First-principles data

Q: What does transition-state theory on rev-vdW-DF2//r2SCAN+rVV10 give for tricarbonyl(1,3-cyclohexadiene)ruthenium adsorbed on a full inhibitor layer of acetic acid (bound by AcOH → C2H3O2* + ½ H2; 6.7 per nm²), less one molecule per cell, on clean Cu(111) (supercell area of 1.48 nm²) (remark: not checked against measurements; with estimated vibrations)?
A: The common logarithm of k_des in s⁻¹ for the molecularly adsorbed species leaving intact at 150 °C is 12.9.